a collision-limit estimate on r²SCAN-D4//PBE0-D3(BJ) run on gas-phase reaction SeI2 → SeI + I (remark: not checked against measurements; spin-orbit coupling is treated only roughly) finished: log10 of an upper bound on the high-pressure rate constant in s⁻¹ (200 °C) = -0.4, log10 of an upper bound on the high-pressure rate constant in s⁻¹ (300 °C) = 2.4, log10 of an upper bound on the high-pressure rate constant in s⁻¹ (400 °C) = 4.4
transition-state theory on HSE06-D3(BJ)//r²SCAN+rVV10 run on OH-covered Cu₂O(100) (5.6 bridging OH per nm²), a model for native Cu oxide, reaction butanal → butanal* (bound by its C and its O), 1.43 nm² cell, gas at 10 Pa (remark: r2SCAN+rVV10 missed its lab check on sticking probabilities) finished: Arrhenius activation energy of the reaction from the adsorbed state (250 °C) = 1.04 eV, log10 of the rate constant of the reaction from the adsorbed state in s⁻¹ (250 °C) = 1.7, log10 of the reverse rate constant in s⁻¹ (250 °C) = 2.1, log10 of the forward rate per site in s⁻¹, ignoring the reverse reaction (250 °C) = -4.5
HSE06 run on wurtzite GaN (P63mc), Re on Ga's site finished: distance from the Re atom to its nearest neighbour, N (charge +1) = 1.91 Å, displacement of the Re atom from the lattice site (charge +1) = 0.17 Å, distance from the Re atom to its nearest neighbour, N (charge 0) = 1.98 Å, displacement of the Re atom from the lattice site (charge 0) = 0.22 Å
PBEsol run on supported Sb_6 cluster on bare c-TaN(100) with a distorted substrate, lowest flat-lying form (remark: a soft, vacancy-free slab, unlike the real crystal) finished: shortest Sb-Sb distance within the cluster = 2.85 Å, shortest distance to a surface Ta atom = 2.83 Å, net Bader charge on the cluster = -1.36 e, net Hirshfeld spin moment on the cluster = 0.0 μB, adhesion energy against the free cluster frozen in this shape (positive if bound) = 10.24 eV
dielectric-dependent range-separated hybrid r²SCAN run on Co adatom defect in free-standing monolayer MoSe₂ (2H phase) (remark: such values missed their lab check) finished: transition level above valence band (+1/0) = 1.39 eV, transition level below conduction band (+1/0) = 1.05 eV, transition level relative to the vacuum level (+1/0) = -4.60 eV
r²SCAN+rVV10 run on vacuum-separated Hf₀.₅Zr₀.₅O₂ (001) slab containing 6 cation layers and constructed from the monoclinic structure (space group P21/c), Hf and Zr in alternate planes, with 1 HCl taken up on each face per 27 Å² cell (remark: not checked against measurements; sensitive to the arrangement of H) finished: spacing between cation layers 1 and 2 (counted from the face with the higher vacuum level) = 2.560 Å, spacing between cation layers 2 and 3 (counted from the face with the higher vacuum level) = 2.592 Å, spacing between cation layers 3 and 4 (counted from the face with the higher vacuum level) = 2.591 Å, spacing between cation layers 4 and 5 (counted from the face with the higher vacuum level) = 2.592 Å, spacing between cation layers 5 and 6 (counted from the face with the higher vacuum level) = 2.563 Å
r²SCAN+rVV10 run on Au_6 on low-temperature (α) cristobalite SiO₂(101), 4.9 F·nm⁻², unreacted with the surface (remark: this method missed its lab check; the flat form isn't level) finished: energy of the heaped or upright form less the flat-lying form = 0.04 eV
ωB97M-V//ωB97X-D3(BJ) run on gas-phase dissociation Cu(acac)(PF3)⁻ → Cu(PF3)⁻ + acac, acac: acetylacetonato (remark: not checked against measurements) finished: dissociation energy at 0 K = 3.45 eV